DFT results

| formula | case | theory | remark | result |
|---|---|---|---|---|
| reactant complex of the gas-phase abstraction Ir(EtCp)(CO)2 + O → Ir(cyclo[C(CH2CH2)CHCHCHCH])(CO)2 + OH | 2S+1 = 3 | r2SCAN-D4//ωB97X-D3(BJ) | not checked against measurements | enthalpy at 298 K with respect to the infinitely separated reactants -78.2 kJ mol⁻¹ |
| non-crystalline In-Zn oxide of metal composition In:Zn = 1:5 | O atom (bonded to 3 Zn; to 4 Zn without the defect; 1.61 Å from the defect) at interstitial H (charge +1; as a hydroxyl; nearest metals Zn at 2.3 Å, Zn at 2.4 Å, Zn at 2.6 Å, Zn at 2.7 Å and Zn at 2.8 Å) | r2SCAN meta-GGA | such values missed their lab check; a learned potential made the glass; includes a lasting rearrangement of the glass | ¹⁷O quadrupole coupling C_Q (eQV_zz/h) 2.94 MHz; η (EFG) 0.85 |